First-principles data

With B3LYP-D4/C-PCM, we obtain for Zr–O bond cleavage in Zr(OH)₂F-OZr(OH)₃ (a cluster model of ZrO₂) by OH⁻ in aqueous solution (3 further explicit waters, etchant at 1 mol/L, hydrolysis) (remark: this method missed its lab check; the metal has fewer neighbors than in many solids, so may react far more easily than its film; the metal may hold too few waters; ωB97M-V's barriers on metals are below measured ones; forms with a further bridge, which can be much lower, were left out) a free-energy increase ΔG at 25 °C between the two states identified by ωB97M-V as setting the barrier of 51.0 kJ/mol.

With RPBE on rescaled r²SCAN geometries, we obtain for a freestanding 0.44-nm-thick (100)-oriented thin film of TaN (tantalum nitride) (Fm-3m) (2 atomic layers, 300 K, current along [001]) (remark: not checked against measurements) a Sharvin conductance per width G_Sh/W at a Fermi-level offset of -0.2 eV of 8.01 G₀/nm, a Sharvin conductance per width G_Sh/W at a Fermi-level offset of -0.1 eV of 8.37 G₀/nm, a Sharvin conductance per width G_Sh/W at a Fermi-level offset of +0.1 eV of 9.11 G₀/nm and a Sharvin conductance per width G_Sh/W at a Fermi-level offset of +0.2 eV of 9.25 G₀/nm.

With r²SCAN, we obtain for Ce replacing Si in GeSi₃ (P-4m2) (an ordered alloy, on the 2g site with 2 Si + 2 Ge neighbours at a mean 2.38 Å) (remark: this charge state isn't settled) a distance between Ce and its nearest neighbor Si in the 0 charge state of 2.76 Å and a Ce off-site displacement, q = 0 of 1.03 Å.

With TASK on r²SCAN+rVV10 geometries, we obtain for a shorted Hf₀.₅Zr₀.₅O₂-based FeCAP (Pca21 phase, (001) orientation) with CoSi₂(001) electrodes terminated by silicon (8 cation planes thick, ordered alloy, fluorite-type CoSi2 strained to fit the film, abrupt single-domain model, polarization counted from cubic fluorite, with 1/2 O removed for each outermost cation at its top interface, polarized away from the top interface) (remark: the same calculation in HSE06 missed its lab check; the electrode is strained by up to 5.1%) a Schottky barrier for electrons Φ_Bn (P away from the contact) of 2.14 eV, an electron barrier Φ_e at the interface with positive bound polarization charge of 1.97 eV, a hole Schottky barrier height with polarization pointing away from the interface of 3.19 eV and a Schottky barrier for holes Φ_Bp (P toward the contact) of 3.36 eV.